single H atom on CoAl(110) (Al/Co termination) with 6.6 preadsorbed Al(CH₃) per nm² (simulation cell of 0.91 nm² in the surface plane) was studied in rev-vdW-DF2, where its closest H(ads)–Co(surf) contact equals 1.70 Å. H adsorbed on the Co/Si-terminated (100) surface of CoSi with 6.0 preadsorbed I atoms per nm² (simulation cell of 1.17 nm² in the surface plane) was studied in rev-vdW-DF2, where its closest H(ads)–Co(surf) contact equals 1.65 Å.